DFT results

| Compound | Symmetry | Theory | Result |
|---|---|---|---|
| Au1 In2 Ir1 Mg4 | P-6m2 | PBEsol | elastic constant C<sub>33</sub> 123.1 GPa; elastic constant C<sub>44</sub> 29.10 GPa; ν (Hill average) 0.333; longitudinal wave velocity of the polycrystalline aggregate 4.042 km/s; transverse acoustic velocity v<sub>T</sub> in polycrystalline form 2.023 km/s; θ<sub>D</sub> from the mean sound velocity 249.7 K |
| Mg1 Sb4 Sr4 Zn1 | Cm | evGW0@r2SCAN | calculated band gap 1.38 eV |